Simulation summary

Task: estimate the an optimally tuned hybrid with spin-orbit coupling result for Li2ZnSnTe4 (I-4, #82).
Answer: computed Eg 1.98 eV